Calculated properties

trigonal Sc2CI2 (P-3m1), -0.5% biaxial strain in the (0001) plane / PBEsol / calculated VBM–CBM gap: 0.00 eV
triclinic Cd4ZnHgS6 (P1) / Stillinger-Weber (force field) / lowest zone-center optical phonon frequency (negative if imaginary): 83.51 cm^-1
Ni7Ag2 (P-62m) / EAM (force field) / single-crystal elastic constant C44: 3.58 GPa / Poisson's ratio (Hill): 0.446
tetragonal In4GaP4As (I-4m2) / HSE06 / calculated VBM–CBM gap: 1.35 eV
La3GeS2 (C2/m), C2/m order / PBEsol / average DOS within approximately ±0.4 eV of the Fermi level: 0.362 states/eV per atom / energy relative to the Immm ordering: 10.99 meV/atom
K2Cu3Br5 (C2/m) / WC (remark: doubtful) / harmonic average of the effective mass of holes over crystal directions: 1.898 m0
orthorhombic RhNiAgTi3 (Amm2) / PBEsol / V/N: 14.7 Å^3/atom
monoclinic silicon disulfide (C2/m) / PBEsol (remark: doubtful) / harmonic average of the effective mass of holes over crystal directions: 0.408 m0
tetragonal FeCu7 (I4/mmm) / PET-OMat-S (machine-learned potential) / E_f: 0.09 eV atom⁻¹
hexagonal BaAg2Si (P63/mmc) / PBEsol / calculated VBM–CBM gap: 0.00 eV
rhombohedral SrSc2HfO6 (R-3) / r2SCAN / Voigt–Reuss–Hill shear modulus: 72.16 GPa / VRH Young's modulus: 185.3 GPa / single-crystal elastic constant C11: 267.5 GPa / single-crystal elastic constant C12: 111.0 GPa / single-crystal elastic constant C13: 74.12 GPa
orthorhombic magnesium tetraboride (Pnma) / HSE06 / calculated lowest direct bandgap: 1.155 eV / harmonic average of the effective mass of holes over crystal directions: 0.274 m0
Pb3HgSnS5 (R3m) / MACE-MPA-0 (machine-learned potential) / V/N: 25.5 Å^3/atom
tetragonal CoNi12Au3 (P4/mmm) / HSE06 (remark: doubtful: the cell isn't fully relaxed) / average DOS within approximately ±0.4 eV of the Fermi level: 0.312 states/eV per atom / spin polarisation of the electronic states near the Fermi level: -41.39 % / maximum local spin moment: 2.133 μB
hexagonal diiron silicide (P-62m), at 1.5 GPa / PBEsol+DMFT / calculated VBM–CBM gap: 0.00 eV
orthorhombic tantala (Pbam) / r2SCAN / cell parameter a: 5.635 Å / b-axis lattice constant: 12.04 Å / cell parameter along the c axis: 3.569 Å / D_calc: 6.059 g cm⁻³ / average distance from each atom to its closest neighbor: 1.863 Å / shortest O–X distance (X in the first shell): 1.818 Å; vs experiment: Ta2O5 (rhombic): density 8.2 g/cm³